Simulation summary

Within r2SCAN meta-GGA, tetragonal zircon BiVO4 (I41/amd) is found to have a net magnetic moment μ of 0.00 μB/atom.

Cu5V2O10 (P21/c) was studied in r²SCAN+U, where its net magnetic moment μ equals 0.00 μB/atom.

Within r2SCAN meta-GGA, Fe2Co13 (P-1) is found to have a net magnetic moment μ of 1.95 μB/atom.

Within r2SCAN meta-GGA, hexagonal UPt3 is found to have a net magnetic moment μ of 0.47 μB/atom.

Within r²SCAN+U, SnV3O9 (Cc) (remark: the magnetic order is undecided) is found to have a net magnetic moment μ of 0.08 μB/atom.

MoAlGe (P3212) was studied in r2SCAN meta-GGA, where its net magnetic moment μ equals 0.00 μB/atom.

Dy3Co6Ge5 (Immm) was studied in r2SCAN meta-GGA (remark: 4f moments left out), where its net magnetic moment μ equals 0.00 μB/atom.

Within r²SCAN+U, MnSbO3 (Pnma) is found to have a net magnetic moment μ of 0.00 μB/atom.

TiVN (P4/nmm) was studied in r2SCAN meta-GGA, where its net magnetic moment μ equals 0.00 μB/atom.

BaSiP2 (I-42d) was studied in HSE06 hybrid DFT, where its net magnetic moment μ equals 0.00 μB/atom.

Within r²SCAN+U, BaV8O16 (P-1) (remark: the magnetic order is undecided) is found to have a net magnetic moment μ of 0.40 μB/atom.

BaSr2O3 (Fddd) was studied in r2SCAN meta-GGA, where its net magnetic moment μ equals 0.00 μB/atom.

Ag3Hf2F14 (C2/m) was studied in r2SCAN meta-GGA, where its net magnetic moment μ equals 0.00 μB/atom.

Ag2CdBr4 (Cmmm) was studied in r²SCAN+rVV10, where its net magnetic moment μ equals 0.00 μB/atom.

Li5ScCl8 (Cmmm) was studied in r2SCAN meta-GGA, where its net magnetic moment μ equals 0.00 μB/atom.

Within r2SCAN meta-GGA, CaPd2Si2 (I4/mmm) is found to have a net magnetic moment μ of 0.00 μB/atom.

AgTiF6 (P-1) was studied in r²SCAN+U+rVV10, where its net magnetic moment μ equals 0.00 μB/atom.

Within HSE06 hybrid DFT, Ba5Cr5O14 (P-3m1) is found to have a net magnetic moment μ of 0.00 μB/atom.

Within DFT (PBEsol), Ti3ZnC2 (P63/mmc) is found to have a net magnetic moment μ of 0.00 μB/atom.

FeGe3 (Cmce) was studied in r2SCAN meta-GGA, where its net magnetic moment μ equals 0.00 μB/atom.

Pb3Fe2F12 (P-1) was studied in r²SCAN+U, where its net magnetic moment μ equals 0.00 μB/atom.

Gd6NiTe2 (P-62m) was studied in DFT (PBEsol), where its net magnetic moment μ equals 5.00 μB/atom.

YMg4Pd15 (P4/mmm) was studied in r2SCAN meta-GGA, where its net magnetic moment μ equals 0.00 μB/atom.

Heusler Fe2TiGa was studied in r2SCAN meta-GGA, where its net magnetic moment μ equals 0.92 μB/atom.